β-HfNI (at 300 K) was studied in r2SCAN+rVV10, where its median speed (heat carriers along the worst direction) equals 1.2 km/s and its median lifetime (heat carriers along the worst direction) equals 98 ps.